an N vacancy near the interface of Si3N4 on the polar faces of GaN, 3.9 Å into the GaN from interface 1, the Ga face, (0001), of GaN against Si3N4, at a site bonded to 4 Ga / HSE06 hybrid DFT (remark: one site in one model; this method missed its lab check) / Fermi-contact term A_iso for Ga-69, atom of highest spin density, q = 0: 2187.9 MHz
wurtzite aluminium nitride (space group #186), silicon-nitrogen pair (Si_Al–N_i), charge 0, atom: N with 1 N at 1.47 Å, 1 Si at 1.65 Å and 3 Al at 2.02 to 2.15 Å, part of the defect / PBEsol ΔSCF on r2SCAN geometries (remark: such values missed their lab check) / N 1s core-level binding energy shift from the defect-free crystal: 0.71 eV
reaction TaH3(cyclo[CCHCHCHCH])(Cp)* → TaH3(Cp)* + cyclo[CCHCHCHCH]* on Si-terminated TaSi2(10-12) / optB88-vdW//rev-vdW-DF2 (remark: this method puts whole depositions too far uphill; the surface itself rearranges) / ΔrE for separately adsorbed species: -0.66 eV
bulk solid ZnO (space group P63mc), etch reaction ZnO(s) + 2 HCl(g) + pyridine(g) → ZnCl2(py)(g) + H2O(g) (py = pyridine) / HSE06-D3(BJ)//r2SCAN+rVV10 (remark: only r2SCAN+rVV10 has a lab check's verdict) / overall reaction energy per atom removed: -1.16 eV
substitutional P at the Ti site 0.6 Å below the Si/Ti-terminated C54-TiSi2(131) surface, phosphorus atom shifts off its nominal site on relaxing, crystal axes a < b < c / rev-vdW-DF2 (remark: this method missed its lab check on pure metals; run without spin, though it may be magnetic; metastable, as the impurity lies lower away from the site) / substitutional impurity formation energy (μ_P set by gaseous PH3 minus 3/2 H2, μ_Ti by bulk solid Ti): 1.81 eV / ΔE_seg (this site minus the equivalent site at 4.6 Å depth): -1.49 eV
niobium disilicide (NbSi2) (space group #180), Nb-rich by 0.2 at.% / r2SCAN + transition-state theory with r2SCAN vibrations (remark: this method missed its lab check on diffusion in compounds; a lower path may exist) / activation energy for net-transport (non-tracer) diffusion of whole formula units in the basal plane at 300 °C: 2.32 eV / log10 of the mass-transport (not tracer) diffusion coefficient of whole formula units in cm²/s at 100 °C in the basal plane: -35.4 / log10 of the mass-transport (not tracer) diffusion coefficient of whole formula units in cm²/s at 300 °C in the basal plane: -24.4 / log10 of the mass-transport (not tracer) diffusion coefficient of whole formula units in cm²/s at 400 °C in the basal plane: -21.4 / D0 for net transport of whole formula units (not tracer), ⟂ c: 0.0001 cm²/s / activation volume of the effective mass-transport diffusion coefficient of complete formula units, non-tracer, ⊥ c: 0.23 atomic volumes
tetragonal (P42/nmc) HfO2 with Mg on 3.12% of the cation sites and compensating vacancies on 1.56% of the O sites, clamped to the polar phase's (111) plane at -2% biaxial strain, in its own lowest orientation, one quasi-random Hf31MgO63 cell / HSE06 on r2SCAN+rVV10 geometries (remark: the same calculation in r2SCAN+rVV10 missed its lab check; the tetragonal cell is distorted, and is tetragonal only on average) / energy referenced to the polar Pca21 film: 26.9 meV per formula unit
non-crystalline Ga2O3, Ga atom (bonded to 5 O at 1.85 to 2.15 Å), non-defective cell, melt-quench realization 1 / r2SCAN meta-GGA (remark: such values missed their lab check; a learned potential made the glass) / ⁷¹Ga QCC (C_Q): 17.5 MHz / asymmetry ηQ of the quadrupole coupling tensor: 0.37